First-principles data

We ran DFT (r2SCAN) on an O atom (bonded to 3 In and 1 Ga; 2.76 Å from the defect) at an O vacancy (charge 0; the missing O was bonded to 1 In and 2 Ga; nearest metals Ga at 2.0 Å, In at 2.1 Å, Ga at 2.3 Å, In at 2.4 Å and In at 3.2 Å) in In-Ga-O in the amorphous phase (In:Ga at. ratio 2:1) (remark: such values missed their lab check; a learned potential made the glass; the sign means little, as η is near 1) and found that its quadrupole coupling C_Q of ¹⁷O is 2.93 MHz and its field-gradient asymmetry η is 0.92.

We ran LAK on r2SCAN geometries on an O atom (bonded to 2 In, 1 Ga and 1 Zn at 1.83 to 2.28 Å) in InGaZnO4 (amorphous, low density, 4.75 g/cm³) (defect-free quenched configuration #2) (remark: such values missed their lab check; a learned potential made the glass; the sign means little, as η is near 1) and found that its quadrupole coupling C_Q of ¹⁷O is 3.97 MHz.

We ran r2SCAN with semicore states on an O atom (bonded to 3 In and 1 Ga at 2.02 to 2.36 Å) in In-Ga-O in the amorphous phase (In:Ga at. ratio 3:1) (defect-free quenched configuration #1) (remark: such values missed their lab check; a learned potential made the glass) and found that its quadrupole coupling C_Q of ¹⁷O is -2.50 MHz.

We ran LAK on r2SCAN geometries on an O atom (bonded to 3 Ga at 1.86 to 2.00 Å) in a-Ga2O3 (defect-free quenched configuration #4) (remark: such values missed their lab check; a learned potential made the glass) and found that its quadrupole coupling C_Q of ¹⁷O is 4.86 MHz.

We ran LAK on r2SCAN geometries on an O atom (bonded to 3 In and 1 Zn; 3.34 Å from the defect) at an O vacancy holding one H (charge +1; as H on metal; the missing O was bonded to 1 In, 1 Ga and 1 Zn; nearest metals Zn at 1.8 Å, Ga at 2.0 Å, In at 2.7 Å, Zn at 3.3 Å and Zn at 3.4 Å) in amorphous In-Ga-Zn oxide (In:Ga:Zn = 5:1:6) (remark: such values missed their lab check; a learned potential made the glass; the sign means little, as η is near 1) and found that its quadrupole coupling C_Q of ¹⁷O is 2.03 MHz.

When an O atom (bonded to 2 In and 1 Ga; 2.91 Å from the defect) at an O vacancy holding one H (charge +1; as H on metal; the missing O was bonded to 1 In and 2 Ga; nearest metals Zn at 2.0 Å, In at 2.3 Å, Ga at 2.7 Å, Ga at 3.1 Å and Ga at 3.4 Å) in amorphous mixed oxide of indium, gallium and zinc in the atomic proportions 1:4:1 is calculated with LAK on r2SCAN geometries (remark: such values missed their lab check; a learned potential made the glass; includes a lasting rearrangement of the glass), the quadrupole coupling C_Q of ¹⁷O is 4.79 MHz.

We ran LAK on r2SCAN geometries on an O atom (bonded to 2 In and 2 Zn; 3.57 Å from the defect) at interstitial H (charge +1; as a hydroxyl; nearest metals Zn at 2.5 Å, Zn at 2.5 Å, In at 2.6 Å, Zn at 2.7 Å and In at 2.7 Å) in amorphous mixed oxide of indium, gallium and zinc in the atomic proportions 1:1:4 (remark: such values missed their lab check; a learned potential made the glass; includes a lasting rearrangement of the glass) and found that its quadrupole coupling C_Q of ¹⁷O is -2.14 MHz.

We ran r2SCAN with semicore states on an O atom (bonded to 2 In and 2 Zn at 1.94 to 2.30 Å) in amorphous In-Zn oxide (In:Zn = 5:1) (defect-free, quenched sample 1) (remark: such values missed their lab check; a learned potential made the glass) and found that its quadrupole coupling C_Q of ¹⁷O is 1.82 MHz.

We ran HSE06 on r2SCAN geometries on an O atom (bonded to 1 In, 1 Ga and 1 Zn; 3.06 Å from the defect) at an O vacancy (charge +2; the missing O was bonded to 2 Ga and 1 Zn; nearest metals Ga at 2.1 Å, Zn at 2.4 Å, Zn at 3.1 Å, Ga at 3.2 Å and Zn at 3.5 Å) in amorphous mixed oxide of indium, gallium and zinc in the atomic proportions 1:1:2 (remark: such values missed their lab check; a learned potential made the glass) and found that its quadrupole coupling C_Q of ¹⁷O is 5.13 MHz.

When an O atom (bonded to 3 In and 1 Zn; 3.33 Å from the defect) at interstitial H (charge -1; as a hydroxyl; nearest metals In at 2.6 Å, In at 2.7 Å, Zn at 2.8 Å, Ga at 2.8 Å and Zn at 3.2 Å) in amorphous mixed oxide of indium, gallium and zinc in the atomic proportions 2:1:1 is calculated with LAK on r2SCAN geometries (remark: such values missed their lab check; a learned potential made the glass; it may ionize in a larger cell; metals trap two of the electrons, and in HSE06 such forms are almost never as stable as charge +1), the quadrupole coupling C_Q of ¹⁷O is -2.46 MHz.

When an O atom (bonded to 2 In, 1 Ga and 1 Zn; 3.07 Å from the defect) at an O vacancy (charge 0; the missing O was bonded to 1 Ga and 2 Zn; nearest metals Ga at 1.6 Å, Zn at 1.7 Å, Zn at 1.7 Å, Zn at 3.0 Å and Zn at 3.2 Å) in amorphous In-Ga-Zn oxide (In:Ga:Zn = 5:1:3) is calculated with HSE06 on r2SCAN geometries (remark: such values missed their lab check; a learned potential made the glass), the quadrupole coupling C_Q of ¹⁷O is 3.24 MHz.

When an O atom (bonded to 2 In and 1 Ga at 1.80 to 2.22 Å) in amorphous In-Ga oxide (In:Ga = 1:1) (defect-free, quenched sample 1) is calculated with HSE06 on r2SCAN geometries (remark: such values missed their lab check; a learned potential made the glass), the quadrupole coupling C_Q of ¹⁷O is 3.96 MHz.

We ran HSE06 on r2SCAN geometries on an O atom (bonded to 1 In, 1 Ga and 1 Zn at 1.81 to 2.14 Å) in amorphous mixed oxide of indium, gallium and zinc in the atomic proportions 4:2:3 (defect-free quenched configuration #4) (remark: such values missed their lab check; a learned potential made the glass) and found that its quadrupole coupling C_Q of ¹⁷O is 4.64 MHz.

We ran LAK on r2SCAN geometries on an O atom (bonded to 3 Ga; 3.97 Å from the defect) at an O vacancy holding one H (charge -1; as H on metal; the missing O was bonded to 1 In and 3 Ga; nearest metals Ga at 1.5 Å, Ga at 2.1 Å, Ga at 2.1 Å, In at 2.3 Å and In at 3.5 Å) in In-Ga-O in the amorphous phase (In:Ga at. ratio 1:5) (remark: such values missed their lab check; a learned potential made the glass; metals trap two of the electrons, and in HSE06 such forms are almost never as stable as charge +1) and found that its quadrupole coupling C_Q of ¹⁷O is 5.08 MHz.

We ran LAK on r2SCAN geometries on an O atom (bonded to 2 Ga and 1 Zn at 1.82 to 2.05 Å) in amorphous mixed oxide of indium, gallium and zinc in the atomic proportions 1:2:1 (defect-free quenched configuration #3) (remark: such values missed their lab check; a learned potential made the glass) and found that its quadrupole coupling C_Q of ¹⁷O is 4.56 MHz.

We ran DFT (r2SCAN) on an O atom (bonded to 3 In and 1 Zn; 2.66 Å from the defect) at interstitial H (charge -1; as a hydroxyl; nearest metals Zn at 2.2 Å, Zn at 2.4 Å, In at 2.6 Å, In at 2.6 Å and In at 2.7 Å) in amorphous In-Zn oxide (In:Zn = 1:1) (remark: such values missed their lab check; a learned potential made the glass; metals trap two of the electrons, and in HSE06 such forms are almost never as stable as charge +1; includes a lasting rearrangement of the glass) and found that its quadrupole coupling C_Q of ¹⁷O is -1.58 MHz and its field-gradient asymmetry η is 0.88.